DFT results

| formula | case | method | remark | average length of the bonds undergoing the stretching vibration [Å] |
|---|---|---|---|---|
| amorphous SiO₂ slab bearing 4.1 OH per square nanometer of surface | band of the Si-O stretch of O bonded to Hf and Si (mixed with the symmetric Hf-O stretch of O bonded to Hf and Si; the higher in wavenumber of 2 such; one mode per cell) at the reacting site after the step O-H* + O-HfBr3* → (O)2HfBr2* + HBr (earlier: HfBr4 binds at O-H and loses Br as HBr), 1.5 nm² surface cell | DFT (PBEsol) | one small patch, and a learned potential made the glass; the product may have lower forms | 1.628 |